Simulation summary

r²SCAN gives a (11-26) slab of Sc-Ti-Mo-Tc compound ScTi2Mo2Tc2 (R-3m) a surface formation energy of 2.61 J m-2.
r²SCAN predicts that Hf26C (Im-3m) has an atomic volume of 21.8 Å³/atom.
r²SCAN gives a (31-1) slab of Ta-V-Ru compound TaV3Ru6 (P21/m) a vacuum work function of 4.78 eV.
r²SCAN predicts that rhenium nitride (ReN) (Pm-3m) has a calculated density of 15.14 g cm⁻³, a decomposition energy ΔEd (compound minus competing phases) of 26 meV atom⁻¹, a cohesive energy of 6.21 eV atom⁻¹ and a density of states at the Fermi level of 0.51 per eV per atom.
TASK gives c-BP a theoretical min. direct gap minus Eg (TASK mGGA) of 2.08 eV.
HSE predicts that scandium indium oxide (Sc3InO6) (Pcca) has a theoretical bandgap of 4.89 eV.
r²SCAN predicts that lanthanum yttrium mercury nitride (La4Y26HgN30) (I4/mmm) has a Wulff shape elongation of 1, an equilibrium morphology flatness of 3.57, a Wulff area fraction of the main facet family of 64 %, a ⟨γ⟩_Wulff of 0.51 J m-2, a ΔEf (5 nm particle) of -1.757 eV atom⁻¹ and a sphericity of the equilibrium crystal shape of 0.66.
HSE predicts that GdGe38NaSe32Te8 (P1) has a theoretical bandgap of 1.30 eV.
r²SCAN+rVV10 predicts that ZnCoSe2 (I-42d) has a maximum local magnetic moment of 2.28 Bohr magnetons, a magnetic polarization J of 0.00 T and a min(E_non-FM) − EFM of -118 meV per magnetic atom.
RPBE predicts that MgPt3In5Te (Fmm2) (remark: relaxed again to a volume 8% larger than its try's) has a RPBE-calculated adsorption energy E_ads for CO of -1.14 eV.
the study of adsorption in HSE06+D4 (starting from r²SCAN+rVV10's structures) gives Cu2KLaS6Sb2(110) surface (Pmn21) (slab: large) a HSE06-D4 adsorption energy of H2O of -0.98 eV.
r²SCAN gives praseodymium iridium silicide (PrIrSi) (P4/nmm) (remark: 4f levels left out) a theoretical minimum direct energy gap of 0.39 eV.
r²SCAN gives As2Ba3Cr2O5Sc2 (I4/mmm) a heat of formation of -2.50 eV atom⁻¹.
r²SCAN gives LaNO2Ti (I212121) a calculated density of 6.29 g cm⁻³, a decomposition energy ΔEd (compound minus competing phases) of -4 meV atom⁻¹ and a cohesive energy of 6.81 eV atom⁻¹.
r²SCAN+rVV10 gives H2O2Pb4S5Sr2 (R-3m) a heat of formation of -1.33 eV atom⁻¹.
r²SCAN+U (on a learned potential's structures, which DFT didn't relax again where its forces were small, with any size correction from that potential's own relaxations) gives copper magnesium oxide (CuMg4O5) (C2/m) (ion: O, by: vacancy, directions: 1) a V_O hopping barrier E_mig for the easiest percolating pathway of 2.57 eV.